Computed values

* amorphous InGaZnO4 (cooled at 3 K/ps), O atom (of a hydroxyl; neighbours Zn at 2.00 Å (which has 5 O), Zn at 2.05 Å (4 O), In at 2.21 Å (5 O); H at 1.001 Å; 1.0 Å from the defect) at interstitial H (charge +1; as a hydroxyl; nearest metals Zn at 2.4 Å, Zn at 2.4 Å, In at 2.5 Å, Ga at 2.6 Å and Ga at 2.9 Å): r2SCAN with a full core hole (remark: such values missed their lab check; a learned potential made the glass; includes a lasting rearrangement of the glass) oxygen K-edge absorption threshold shift ΔE relative to the same atom in the absence of the defect 1.86 eV, E_centroid(with defect) − E_centroid(without defect) for the same atom's O K-edge absorption 1.08 eV